Computed values

SrHfO3/KTaO3 on SrHfO3(001); a dielectric-dependent hybrid + SOC (remark: this method failed a lab check: barrier for electrons); conduction band offset (KTaO3 relative to SrHfO3) -2.356 eV
Mg in place of Ge or Si at the interface of Ge on Si(110), 1.59×10¹⁴ per cm²; HSE06; E_seg (from bulk Si) -1.02 eV; E_seg (from bulk Ge) 0.07 eV; partition energy ΔE_part (in Ge relative to in Si) -1.09 eV
crystalline MoTa on amorphous Al2O3 with 2 O/nm² between them; r2SCAN with HSE06 band edges (remark: a learned potential made the glass; doubtful); p-type Schottky barrier 4.272 eV
I4/mmm VNi3(112)/Pnna SnWO4(110) stack; r2SCAN+rVV10; closest atomic contact across the interface 1.83 angstrom; interfacial dipole -0.57 eV